We ran HSE12s on CoFe₃Ni₇Pt (space group Pmmm) (remark: doubtful: the cell isn't fully relaxed) and found that its net magnetic moment is 1.61 μB/atom.

We ran DFT-PBEsol on MnFe3PtNi3 (space group Imm2) (+0.5% biaxial strain in the (001) plane) and found that its net magnetic moment is 1.55 μB/atom.